Computed values

K on Y's site in YAl3N4 (space group Cm) (an ordered alloy) was studied in r²SCAN (remark: this charge state isn't settled), where its nearest-neighbor K-N distance (charge state 0) equals 2.27 Å, its off-center displacement of K (charge state 0) equals 0.25 Å, its nearest-neighbor K-N distance (charge state -1) equals 2.26 Å, its off-center displacement of K (charge state -1) equals 0.22 Å, its nearest-neighbor K-N distance (charge state -2) equals 2.33 Å and its off-center displacement of K (charge state -2) equals 0.08 Å. Within HSE, K on Ta's site in Ta3N5 (space group Cmcm) (on the 8f site with 6 N neighbours at a mean 2.09 Å) is found to have a nearest-neighbor K-N distance (charge state +4) of 2.53 Å, an off-center displacement of K (charge state +4) of 1.65 Å, a nearest-neighbor K-N distance (charge state +2) of 2.43 Å, an off-center displacement of K (charge state +2) of 2.14 Å, a nearest-neighbor K-N distance (charge state -2) of 2.39 Å and an off-center displacement of K (charge state -2) of 0.75 Å.